First-principles data

We ran r2SCAN on HSE06 geometries on a Nb interstitial defect (Nb_i) in silicon (Si) (charge 0, spin 1/2, about C3v symmetry, nucleus: Si with 4 Si at 2.35 to 2.48 Å and 1 Nb at 2.74 Å, 2.74 Å from the atom with the most spin, mean of 3 alike) (remark: sensitive to the k-mesh) and found that its spin density integrated over the atom's Voronoi cell is 0.073 electrons.
When a vacancy of Hf in monoclinic HfO2 (P21/c) (charge +1, spin 1/2, about C1 symmetry, nucleus: Hf with 7 O at 2.04 to 2.22 Å, 2.22 Å from the atom with the most spin) is calculated with r2SCAN on HSE06 geometries (remark: a lower, rearranged state exists; the state is in doubt), the spin density integrated over the atom's Voronoi cell is -0.006 electrons.
When substitutional O on the C site complexed with a vacant C site (O_C–Va_C) in 4H-silicon carbide (4H polytype, charge -1, spin 1/2, on the hexagonal site of C and the quasi-cubic site of C, about Cs symmetry, nucleus: C with 4 Si at 1.86 to 1.93 Å, 3.91 Å from the atom with the most spin) is calculated with r2SCAN on HSE06 geometries, the spin density integrated over the atom's Voronoi cell is 0.003 electrons.